Computed values

r2SCAN+rVV10 run on Ba5Sb2 in C2/c, #15 finished: average Bader volume of Ba = 43.3 Å3, average Bader volume of Sb = 57.7 Å3
r2SCAN+rVV10 run on silver difluoride in Cmce, #64 finished: average Bader volume of Ag = 15.2 Å3, average Bader volume of F = 12.8 Å3
r2SCAN+rVV10 run on SrLaY2Se4 in P2/m, #10 finished: average Bader volume of Sr = 18.6 Å3, average Bader volume of La = 23.9 Å3, average Bader volume of Y = 16.3 Å3, average Bader volume of Se = 33.4 Å3
r²SCAN run on MnPt2Cu5 in Pbam, #55 finished: average Bader volume of Mn = 10.3 Å3, average Bader volume of Pt = 18.4 Å3, average Bader volume of Cu = 11.2 Å3
r2SCAN+rVV10 run on C2H10CeCl3O3 in P-1, #2 finished: average Bader volume of Ce = 18.3 Å3, average Bader volume of H = 4.8 Å3, average Bader volume of C = 9.3 Å3, average Bader volume of O = 15.3 Å3, average Bader volume of Cl = 30.8 Å3
r2SCAN+U run on FeSn2F11 in Ibam, #72 finished: average Bader volume of Fe = 7.7 Å3, average Bader volume of Sn = 9.2 Å3, average Bader volume of F = 13.7 Å3
r2SCAN+rVV10 run on KNaIn2Cl8 in I-4 finished: average Bader volume of K = 19.7 Å3, average Bader volume of Na = 10.3 Å3, average Bader volume of In = 15.8 Å3, average Bader volume of Cl = 32.6 Å3
r²SCAN run on PbInGaF6 in P312, #149 finished: average Bader volume of Pb = 23.7 Å3, average Bader volume of In = 31.3 Å3, average Bader volume of Ga = 6.6 Å3, average Bader volume of F = 16.7 Å3
r²SCAN run on SrRh2Ga5 in Immm finished: average Bader volume of Sr = 19.0 Å3, average Bader volume of Rh = 21.4 Å3, average Bader volume of Ga = 17.2 Å3
r²SCAN run on Y6AsP2Se3 in C2/m finished: average Bader volume of Y = 15.6 Å3, average Bader volume of As = 32.5 Å3, average Bader volume of P = 30.9 Å3, average Bader volume of Se = 32.4 Å3
r²SCAN run on Mo2Rh in I4/mmm, #139 finished: average Bader volume of Mo = 14.8 Å3, average Bader volume of Rh = 15.4 Å3
r²SCAN run on AuNpN in P4/nmm, #129 finished: average Bader volume of Au = 25.1 Å3, average Bader volume of Np = 17.7 Å3, average Bader volume of N = 11.7 Å3